DFT results

## CeCaRbCl6 (space group No. 163)
r2SCAN+U results
average volume per atom: 35 Å^3/atom